DFT results

Q: What does AM05 give for CsRbCdNiF6 (F-43m) (remark: not the ground state; doubtful: it includes the strain energy of another functional's geometry)?
A: The formation energy referenced to the Fm-3m phases of Rb2CdNiF6 and Cs2CdNiF6 is 2.072 meV atom⁻¹.